Formula & Symmetry & Functional & Surface energy [J/m^2] \\
\hline
Li$_{3}$IrH$_{6}$(100) slab & Im$\bar{3}$m & r²SCAN & 0.17 \\